With HSE06, we obtain for Ti replacing one W atom in an isolated Janus WSSe monolayer of 2H type (remark: the spin is unsure; such sites, shapes and spins missed their lab check) a net spin moment (charge +1) of 3 μB and a net spin moment (charge 0) of 2 μB.